{"compound": "freestanding (001)-oriented film of θ-phase Al2O3 (C2/m, 5 cation layers thick)", "system": "Miller indices referred to a 11.8 × 2.9 × 5.6 Å cell, clean surface", "method": "one-shot HSE06 on r2SCAN+rVV10 orbitals and geometries", "remark": "not checked against measurements", "specific surface energy (mean of both faces) [J/m^2]": 1.76, "energy relative to bulk α-corundum (R-3c) [meV per cation]": 421.3}
{"compound": "substrate-free Hf0.5Zr0.5O2 film 8 cation layers thick, cut parallel to the (110) plane of the monoclinic P21/c crystal", "system": "Hf/Zr on alternate atomic planes, both surfaces substituted, each with 1 × (3 O → 2 N) per 38 Å² cell", "method": "one-shot HSE06 on r2SCAN+rVV10 orbitals and geometries", "remark": "not checked against measurements", "specific surface energy (mean of both faces, relative to the crystal and free NH3 and H2O at 0 K) [J/m^2]": 3.32, "energy with respect to the bulk monoclinic (P21/c) phase and isolated NH3 and H2O molecules at 0 K [meV per cation]": 990.7, "total energy of the corresponding bulk phase relative to the bulk m-phase (P21/c) [meV per cation]": 0.1, "ΔE_rxn for the bare film reacting with NH3 to release H2O, per 3 O exchanged for 2 N (negative = exothermic) [eV]": 4.484, "ionization potential change ΔI compared with the bare slab (bulk valence band top to vacuum level, both faces averaged) [eV]": -0.16}
{"compound": "(001)-cut slab of alpha-PbO2-type TiO2 (Pbcn) with 6 cationic layers and vacuum on both sides", "system": "Miller indices referred to a 4.5 × 5.5 × 4.9 Å cell, 2×1 surface cell, 5 H2O adsorbed per 50 Å² cell on each surface", "method": "LDA on r2SCAN+rVV10 geometries", "remark": "the same calculation in r2SCAN+rVV10 missed its lab check", "specific surface energy (mean of both faces, relative to the crystal and free H2O at 0 K) [J/m^2]": -0.99, "ΔE per adsorbed H2O with respect to the clean film (negative when adsorption is favored) [eV]": -1.517}
{"compound": "free-standing (101)-cut membrane of rutile-structured GeO2 (P42/mnm) comprising 6 cationic layers", "system": "2×1 in-plane cell, uptake of 2 NH3 per face per 46 Å²", "method": "PBEsol on r2SCAN+rVV10 geometries", "remark": "not checked against measurements", "specific surface energy (mean of both faces, relative to the crystal and free NH3 at 0 K) [J/m^2]": 0.47, "total energy referenced to the bulk P42/mnm rutile phase and isolated NH3 molecules (T = 0 K) [meV per cation]": 113.3, "ΔE per adsorbed NH3 with respect to the clean film (negative when adsorption is favored) [eV]": -1.644}
{"compound": "Pca2_1 ZrO2 (100) slab in vacuum (6 cation layers)", "system": "polar axis [001], no adsorbates", "method": "one-shot HSE06 on r2SCAN+rVV10 orbitals and geometries", "remark": "not checked against measurements; it may have no barrier to the lower form; only metastable", "specific surface energy (mean of both faces) [J/m^2]": 1.37, "E_rel (reference: bulk monoclinic P21/c) [meV per cation]": 429.8}
{"compound": "free-standing (112) slab of tetragonal (P42/nmc) HfO2 with 7 cation layers", "system": "Miller indices referred to a 3.6 × 3.6 × 5.2 Å cell, clean surface", "method": "LDA on r2SCAN+rVV10 geometries", "remark": "not checked against measurements", "specific surface energy (mean of both faces) [J/m^2]": 1.86, "magnitude of the vacuum-level offset between the two faces [eV]": 0.00}